Simulation summary

We ran PET-OMat-S (machine-learned potential) on cubic barium metatitanate [Pm-3m, No. 221] ((111)-plane biaxial strain: +2.4%) and found that its E_strain is 16.11 meV atom⁻¹ and its mean in-plane normal stress in the tension-positive convention is 7.892 GPa.

When In4P3As [Amm2] (+2% uniaxial strain along [001], other dimensions held) is calculated with PBEsol, the E_strain is 2.847 meV atom⁻¹ and the longitudinal stress in uniaxial tension (+) or compression (−) is 1.764 GPa.

We ran PBEsol on spinel magnesium gallium oxide ((001) plane strained biaxially by -3%, remaining dimensions unchanged) and found that its E_strain is 24.99 meV atom⁻¹ and its mean in-plane normal stress in the tension-positive convention is -13.14 GPa.

We ran RPBE on hexagonal Na3Sb [P63/mmc] (+0.8% biaxial strain in the (0001) plane) and found that its E_strain is 0.201 meV atom⁻¹ and its mean in-plane normal stress in the tension-positive convention is 0.395 GPa.

When CoFe [Pmm2, No. 25] ((001)-plane biaxial strain: -3%) is calculated with MACE-MPA-0 (machine-learned potential), the E_strain is 27.93 meV atom⁻¹ and the mean in-plane normal stress in the tension-positive convention is -13.63 GPa.

We ran r²SCAN on wurtzite GaP [P63mc] (-1.6% uniaxial strain along [0001]) and found that its E_strain is 3.191 meV atom⁻¹ and its longitudinal stress in uniaxial tension (+) or compression (−) is -3.039 GPa.

When Mo2PtAg [Pmm2, No. 25] (uniaxial ε_[001] = +2%, ε_⊥ = 0) is calculated with PET-OMAD-S (machine-learned potential), the E_strain is 6.764 meV atom⁻¹ and the longitudinal stress in uniaxial tension (+) or compression (−) is 6.979 GPa.

We ran PBE+D3(BJ) on gamma-indium(II) selenide (uniaxial ε_[11-20] = +2%, ε_⊥ = 0) and found that its E_strain is 2.213 meV atom⁻¹ and its longitudinal stress in uniaxial tension (+) or compression (−) is 1.212 GPa.

When MgIr2O4 [Fd-3m, No. 227] ((001)-plane biaxial strain: +1%) is calculated with PET-OMAD-S (machine-learned potential), the E_strain is 1.435 meV atom⁻¹ and the mean in-plane normal stress in the tension-positive convention is 1.894 GPa.

We ran PET-OMAD-S (machine-learned potential) on W2MoO9 [Cmmm, No. 65] ((001)-plane biaxial strain: +1.5%) and found that its E_strain is 9.024 meV atom⁻¹ and its mean in-plane normal stress in the tension-positive convention is 6.267 GPa.

We ran MACE-MPA-0 (machine-learned potential) on Nb2AsP [Cc] (+1.6% biaxial strain in the (001) plane, other dimensions held) and found that its E_strain is 11.72 meV atom⁻¹ and its mean in-plane normal stress in the tension-positive convention is 6.667 GPa.

We ran PET-MAD-S 1.6 (machine-learned potential) on TaO2F (tantalum dioxide fluoride) [P4_2/mmc, No. 131] ((100)-plane biaxial strain: -1.6%) and found that its E_strain is 14.41 meV atom⁻¹ and its mean in-plane normal stress in the tension-positive convention is -10.04 GPa.